Task: estimate the r2SCAN meta-GGA result for Rb<sub>3</sub>Pm<sub>2</sub>SmO<sub>6</sub> in C2/m, no. 12.
Answer: hole effective mass at 4° from the a axis 2.2 m_0, m*<sub>h</sub>,b 2.3 m_0 and hole effective mass at 4° from the normal to the ab plane 4.3 m_0

Task: estimate the r2SCAN meta-GGA result for EuAgMo2O8 in I-4.
Answer: m<sub>h</sub>* (ab plane) 8.4 m_0 and c-axis hole mass m<sub>h</sub>,c 26 m_0